Crystal  System  Method  Remark  Result
an isolated pair of neutral O and Cr atoms  lowest electronic state found, relative to the separate atoms  scalar-relativistic MP2  not checked against measurements  V(r = 0.125 Å) 9511.4 eV; V(r = 0.15 Å) 6930.7 eV; V(r = 0.2 Å) 3973.9 eV; V(r = 0.25 Å) 2458.1 eV; V(r = 0.3 Å) 1623.3 eV; V(r = 0.35 Å) 1131.8 eV
an isolated pair of neutral Zn and Lu atoms  lowest electronic state found, relative to the separate atoms  scalar-relativistic PBE0  not checked against measurements  V(r = 0.35 Å) 7562.9 eV; V(r = 0.4 Å) 5079.9 eV; V(r = 0.45 Å) 3537.3 eV; V(r = 0.5 Å) 2532.5 eV; V(r = 0.6 Å) 1357.9 eV; V(r = 0.7 Å) 739.3 eV
isolated neutral Li–B atom pair  lowest potential curve found, separated-atom asymptote set to zero  scalar-relativistic PBE0  not checked against measurements  V(r = 1.2 Å) 3.481 eV; V(r = 1.3 Å) 2.025 eV; V(r = 1.4 Å) 0.957 eV; V(r = 1.5 Å) 0.204 eV; V(r = 1.6 Å) -0.303 eV; V(r = 1.8 Å) -0.983 eV
an isolated pair of neutral S and In atoms  lowest electronic state found, relative to the separate atoms  scalar-relativistic ωB97M-V  not checked against measurements  V(r = 0.25 Å) 8330.6 eV; V(r = 0.3 Å) 5558.7 eV; V(r = 0.35 Å) 3836.3 eV; V(r = 0.4 Å) 2687.9 eV; V(r = 0.5 Å) 1435.9 eV; V(r = 0.6 Å) 843.2 eV
an isolated pair of neutral Se and Br atoms  lowest electronic state found, relative to the separate atoms  scalar-relativistic Hartree-Fock  not checked against measurements  V(r = 0.3 Å) 7716.5 eV; V(r = 0.35 Å) 5178.9 eV; V(r = 0.4 Å) 3630.2 eV; V(r = 0.45 Å) 2584.7 eV; V(r = 0.5 Å) 1894.4 eV; V(r = 0.6 Å) 1082.2 eV
isolated neutral O–Pt atom pair  lowest potential curve found, separated-atom asymptote set to zero  scalar-relativistic CCSD(T)  not checked against measurements  V(r = 0.2 Å) 9726.4 eV; V(r = 0.25 Å) 6005.3 eV; V(r = 0.3 Å) 3890.1 eV; V(r = 0.35 Å) 2597.5 eV; V(r = 0.4 Å) 1800.1 eV; V(r = 0.45 Å) 1287.0 eV
an isolated pair of neutral Li and C atoms  lowest electronic state found, relative to the separate atoms  scalar-relativistic CCSD(T)  not checked against measurements  V(r = 0.6 Å) 36.42 eV; V(r = 0.7 Å) 23.50 eV; V(r = 0.8 Å) 16.01 eV; V(r = 0.9 Å) 11.03 eV; V(r = 1 Å) 7.404 eV; V(r = 1.1 Å) 4.729 eV
an isolated pair of neutral Y and Ir atoms  lowest electronic state found, relative to the separate atoms  scalar-relativistic PBE0  not checked against measurements  V(r = 0.35 Å) 10129.9 eV; V(r = 0.4 Å) 6968.0 eV; V(r = 0.45 Å) 4891.1 eV; V(r = 0.5 Å) 3458.7 eV; V(r = 0.6 Å) 1842.0 eV; V(r = 0.7 Å) 1060.5 eV
isolated neutral Mg–Ba atom pair  lowest potential curve found, separated-atom asymptote set to zero  scalar-relativistic MP2  not checked against measurements; less sure, as one determinant describes the pair poorly  V(r = 0.45 Å) 1675.8 eV; V(r = 3.25 Å) 0.755 eV; V(r = 3.5 Å) 0.512 eV
isolated neutral F–Au atom pair  lowest potential curve found, separated-atom asymptote set to zero  scalar-relativistic MP2  not checked against measurements  V(r = 0.25 Å) 6849.8 eV; V(r = 0.3 Å) 4399.2 eV; V(r = 0.35 Å) 2945.0 eV; V(r = 0.4 Å) 2052.8 eV; V(r = 0.45 Å) 1472.7 eV; V(r = 0.5 Å) 1073.2 eV
an isolated pair of neutral S and Br atoms  lowest electronic state found, relative to the separate atoms  scalar-relativistic Hartree-Fock  not checked against measurements  V(r = 1.8 Å) 0.869 eV; V(r = 2 Å) -0.721 eV
isolated neutral P–I atom pair  lowest potential curve found, separated-atom asymptote set to zero  scalar-relativistic MP2  not checked against measurements  V(r = 0.45 Å) 1962.8 eV; V(r = 0.5 Å) 1469.2 eV; V(r = 0.6 Å) 879.8 eV; V(r = 0.7 Å) 532.7 eV; V(r = 0.8 Å) 330.5 eV; V(r = 0.9 Å) 214.5 eV
isolated neutral Br–Sn atom pair  lowest potential curve found, separated-atom asymptote set to zero  scalar-relativistic PBE0  not checked against measurements  V(r = 2.2 Å) -2.740 eV
an isolated pair of neutral Rh and Cs atoms  lowest electronic state found, relative to the separate atoms  scalar-relativistic MP2  not checked against measurements  V(r = 0.8 Å) 682.6 eV; V(r = 1 Å) 273.0 eV; V(r = 1.1 Å) 171.2 eV; V(r = 1.2 Å) 107.0 eV; V(r = 1.3 Å) 66.49 eV; V(r = 1.4 Å) 40.81 eV
isolated neutral P–Se atom pair  lowest potential curve found, separated-atom asymptote set to zero  scalar-relativistic Hartree-Fock  not checked against measurements  V(r = 0.5 Å) 1039.4 eV; V(r = 0.6 Å) 581.7 eV; V(r = 0.7 Å) 338.9 eV; V(r = 0.8 Å) 211.2 eV; V(r = 0.9 Å) 138.4 eV; V(r = 1 Å) 92.91 eV
an isolated pair of neutral Rb and Rh atoms  lowest electronic state found, relative to the separate atoms  scalar-relativistic PBE0  not checked against measurements  V(r = 0.3 Å) 10075.1 eV; V(r = 0.35 Å) 6799.9 eV; V(r = 0.4 Å) 4832.3 eV; V(r = 0.45 Å) 3412.7 eV; V(r = 0.5 Å) 2441.8 eV; V(r = 0.6 Å) 1358.6 eV
isolated neutral Y–Cs atom pair  lowest potential curve found, separated-atom asymptote set to zero  scalar-relativistic Hartree-Fock  not checked against measurements  V(r = 1.4 Å) 73.16 eV; V(r = 1.5 Å) 53.05 eV; V(r = 1.6 Å) 38.80 eV; V(r = 1.8 Å) 21.09 eV; V(r = 2 Å) 11.62 eV; V(r = 2.2 Å) 6.529 eV
isolated neutral O–Ni atom pair  lowest potential curve found, separated-atom asymptote set to zero  scalar-relativistic ωB97M-V  not checked against measurements  V(r = 0.9 Å) 40.19 eV; V(r = 1 Å) 21.80 eV; V(r = 1.1 Å) 10.42 eV; V(r = 1.2 Å) 3.573 eV; V(r = 1.3 Å) -0.349 eV; V(r = 1.4 Å) -2.419 eV
an isolated pair of neutral P and Zn atoms  lowest electronic state found, relative to the separate atoms  scalar-relativistic LDA  not checked against measurements  V(r = 0.5 Å) 870.4 eV; V(r = 0.6 Å) 499.8 eV; V(r = 0.7 Å) 280.4 eV; V(r = 0.8 Å) 161.5 eV; V(r = 0.9 Å) 97.48 eV; V(r = 1 Å) 61.45 eV
isolated neutral V–Cr atom pair  lowest potential curve found, separated-atom asymptote set to zero  scalar-relativistic PBE0  not checked against measurements  V(r = 1.1 Å) 26.27 eV; V(r = 1.2 Å) 13.39 eV; V(r = 1.3 Å) 6.325 eV; V(r = 1.4 Å) 2.935 eV; V(r = 1.5 Å) 1.438 eV; V(r = 1.6 Å) 0.464 eV
isolated neutral Na–In atom pair  lowest potential curve found, separated-atom asymptote set to zero  scalar-relativistic CCSD(T)  not checked against measurements  V(r = 1.1 Å) 61.80 eV; V(r = 1.2 Å) 39.90 eV; V(r = 1.3 Å) 26.34 eV; V(r = 1.4 Å) 17.82 eV; V(r = 1.5 Å) 12.34 eV; V(r = 1.6 Å) 8.709 eV
isolated neutral As–Mo atom pair  lowest potential curve found, separated-atom asymptote set to zero  scalar-relativistic CCSD(T)  not checked against measurements  V(r = 1 Å) 160.9 eV; V(r = 1.1 Å) 104.3 eV; V(r = 1.3 Å) 43.75 eV; V(r = 1.4 Å) 27.30 eV; V(r = 1.5 Å) 16.28 eV; V(r = 1.6 Å) 8.994 eV
isolated neutral Ar–Pt atom pair  lowest potential curve found, separated-atom asymptote set to zero  scalar-relativistic Hartree-Fock  not checked against measurements; lacks spin-orbit coupling, which matters here  V(r = 1 Å) 146.1 eV; V(r = 1.1 Å) 93.74 eV; V(r = 1.2 Å) 61.23 eV; V(r = 1.3 Å) 40.31 eV; V(r = 1.4 Å) 26.54 eV; V(r = 1.5 Å) 17.43 eV
isolated neutral Li–Ca atom pair  lowest potential curve found, separated-atom asymptote set to zero  scalar-relativistic MP2  not checked against measurements  V(r = 1.3 Å) 9.756 eV; V(r = 1.4 Å) 7.468 eV; V(r = 1.5 Å) 5.918 eV; V(r = 1.6 Å) 4.823 eV; V(r = 1.8 Å) 3.363 eV; V(r = 2 Å) 2.386 eV